Computed values

Formula & Space group & System & Theory & Remark & Result \\
\hline
orthorhombic Hf₄RhPd(100) surface & Cmmm, #65 & 9.2 Å slab & HISS & - & work function 3.98 eV \\
monoclinic Zr₂VCo₂Cu & C2/m, #12 & - & HSE12s & - & electronic density of states near the Fermi level (within about 0.4 eV) 0.547 states/eV per atom; modulus of rigidity (Hill average) 74.04 GPa; E_Hill 191.8 GPa; Poisson's ratio (Hill) 0.295; v_L (polycrystal) 5.679 km/s; speed of sound (shear waves, polycrystal) 3.062 km/s \\
hexagonal Sc₃RuCoAl₄ & P6̄, #174 & - & MACE-MPA-0 (machine-learned potential) & - & modulus of rigidity (Hill average) 59.42 GPa; E_Hill 150.6 GPa; elastic stiffness coefficient c11 192.5 GPa; elastic stiffness coefficient c12 73.59 GPa; elastic stiffness coefficient c13 76.58 GPa; elastic stiffness coefficient c33 142.2 GPa \\
triclinic Sn₅Ge₆Si₅ & P1, #1 & aluminum substitutional on germanium (Al_Ge) (site 5 of 6), 1 out of 12 & DFT-PBEsol & - & ΔE_sub 0.12 eV \\
YZnRhGe2 & I-4m2 & (100) surface, 4.0 Å film & r2SCAN+rVV10 & - & surface energy 1.52 J m⁻² \\
cubic Ni & Fm3̄m, #225 & substitutional niobium dopant (Nb_Ni), 1 out of 27 & DFT-r2SCAN & - & ΔE_sub -0.44 eV \\
tetragonal CaZn₂GaSi(100) surface & I4̄m2, #119 & 4.0 Å slab & HSEsol & doubtful: it includes the strain energy of another functional's geometry & surface energy 0.92 J m⁻² \\
orthorhombic Pd₂Se₃(010) surface & Pbcn, #60 & 9.8 Å slab & HSEsol & - & work function 5.70 eV \\
perovskite SrHfS₃(100) surface & Pnma, #62 & 14.1 Å slab & rVV10 & - & conduction band minimum below the vacuum level 4.42 eV \\
tetragonal MgTaNi₂ & P4/mmm, #123 & zirconium substitutional on tantalum (Zr_Ta), 1 out of 8 & HSE12 & - & electronic density of states near the Fermi level (within about 0.4 eV) 0.311 states/eV per atom \\
monoclinic AcLaS₄ & Cm, #8 & - & DFT-HSE06 & - & lattice parameter a 8.216 Å; lattice parameter b 5.147 Å; unit-cell parameter c 7.757 Å; density 5.056 g cm⁻³; mean nearest-neighbor separation 2.627 Å; lattice angle β of the conventional cell 98.29 degrees \\
monoclinic AcYTl₂Se₄ & P2/m, #10 & cadmium substitutional on thallium (Cd_Tl) (site 1 of 2), 1 out of 8 & DFT-r2SCAN & - & lattice parameter a 7.569 Å; lattice parameter b 4.358 Å; unit-cell parameter c 8.047 Å; doped-site bond distance d_avg, averaged over the 6 nearest neighbours 3.207 Å; lattice volume change on a per-atom basis -1.186 % \\
hexagonal BaMn₃As₃(0001) surface & P6₃/m, #176 & 6.1 Å slab & DFT-r2SCAN & - & maximum site-projected spin moment 4.119 μB \\
monoclinic TaW₃S₄Se₄ & Pm, #6 & bismuth substitutional on tungsten (Bi_W) (site 3 of 3), 1 out of 6 & HSE06+D3(BJ) & doubtful: it includes the strain energy of another functional's geometry & ΔE_sub 5.74 eV \\
monoclinic Au₂AsPO₈ & C2, #5 & - & N12 & doubtful: it relaxed to a cell whose proportions differ from the given one's by over 8% & ε_s 6.0 \\
orthorhombic Mo₃ReS₆Se₂ & Imm2, #44 & tantalum substitutional on molybdenum (Ta_Mo) (next to 6 S), 1 out of 6 & PET-OMAD-S (machine-learned potential) & doubtful: it includes the strain energy of another functional's geometry & ΔE_sub -1.84 eV \\